Calculated properties

[LDA] LaN2 (I4/mmm), neutral La interstitial, 24-atom cell: density of states within about 0.4 eV of the Fermi energy = 0.476 states/eV per atom
[HSE] Sr3Ag9In2 (C2/m), Ba substituting for Sr (18-fold site), 1 in 6: density of states within about 0.4 eV of the Fermi energy = 0.377 states/eV per atom
[GGA-PBEsol] Au₄In₄Sn₃Sb (P1): density of states within about 0.4 eV of the Fermi energy = 0.389 states/eV per atom
[HSE] La₂Mn₃RhP₄ (P4̄m2): density of states within about 0.4 eV of the Fermi energy = 0.384 states/eV per atom
[r2SCAN+D3(BJ)] Cu₃ZnAl₂ (Imma), neutral aluminum-on-zinc antisite, 24-atom cell: density of states within about 0.4 eV of the Fermi energy = 0.190 states/eV per atom
[sX-LDA] TiNi₂Cu (P4/mmm), platinum at the nickel position, 25% Pt: density of states within about 0.4 eV of the Fermi energy = 0.380 states/eV per atom
[r2SCAN+D3(BJ)] Ta₂WMoS₈ (P3m1), neutral sulfur-on-tungsten antisite, 48-atom cell: density of states within about 0.4 eV of the Fermi energy = 0.399 states/eV per atom
[r2SCAN+D3(BJ)] ZrTaSn₂S₈ (P2/m), neutral interstitial tin, 24-atom cell: density of states within about 0.4 eV of the Fermi energy = 0.261 states/eV per atom
[AM05] Pd5AuIn3 (P63/mcm), Zn substituting for Pd (14-fold site), 1 in 20: density of states within about 0.4 eV of the Fermi energy = 0.367 states/eV per atom
[MVS] ZrTiSn (P31m): density of states within about 0.4 eV of the Fermi energy = 0.623 states/eV per atom
[GGA-PBEsol] Nb5WCN5 (Cm), neutral N vacancy (site 5 of 5), 36-atom cell: density of states within about 0.4 eV of the Fermi energy = 0.299 states/eV per atom
[r2SCAN+D3(BJ)] TaW₃Se₆Te₂ (Pmm2): density of states within about 0.4 eV of the Fermi energy = 0.231 states/eV per atom